| crystal | system | functional | remark | result |
|---|---|---|---|---|
| amorphous 1:3:6 indium-gallium-zinc oxide | Ga atom (with a share of the trapped electrons; neighbours O at 1.88, 1.90 and 1.90 Å; nearest metal Ga at 2.39 Å; 1.27 Å from the defect) at an O vacancy with one H 3.7 Å away (charge -1; as H on metal; the missing O was bonded to 1 Ga and 3 Zn; the metals nearest to the vacant site are Ga at 1.3 Å, Ga at 1.7 Å, Zn at 2.3 Å, Zn at 3.3 Å and Zn at 3.4 Å) | r²SCAN | such values missed their lab check; a learned potential made the glass; metals trap two of the electrons, and in HSE06 such forms are almost never as stable as charge +1 | gallium-71 quadrupolar coupling C_Q -19.6 MHz; EFG asymmetry parameter η 0.52 |
| amorphous 1:2:1 indium-gallium-zinc oxide | Ga atom (bonded to 4 O at 1.79 to 1.90 Å), defect-free, quenched sample 8 | r²SCAN with semicore states | such values missed their lab check; a learned potential made the glass | gallium-71 quadrupolar coupling C_Q 12.0 MHz |